Calculations on Mn2Co3Ge in P-3m1, no. 164 with r2SCAN yield a G of 116 GPa and an elastic modulus (E) of 293 GPa.

With r2SCAN, we obtain for Hf5Rh3 in P4/mmm a G of 58 GPa and an elastic modulus (E) of 156 GPa.

With r2SCAN+rVV10, we obtain for CaMg4Zn2 in Cmmm, no. 65 a G of 18 GPa and an elastic modulus (E) of 48 GPa.

With r2SCAN, we obtain for Li4Cr3Ti3V2O16 in Cm a G of 77 GPa and an elastic modulus (E) of 198 GPa.

Calculations on BaLa2O4 in Pnma, no. 62 with r2SCAN+rVV10 yield a G of 42 GPa and an elastic modulus (E) of 108 GPa.

With r2SCAN, we obtain for PrNiGe in Pnma a G of 38 GPa and an elastic modulus (E) of 97 GPa.

Calculations on SrMg9Au2 in I4_1/amd, no. 141 with r2SCAN yield a G of 25 GPa and an elastic modulus (E) of 64 GPa.

Calculations on HfTeO5 in C2/c with r2SCAN yield a G of 114 GPa and an elastic modulus (E) of 290 GPa.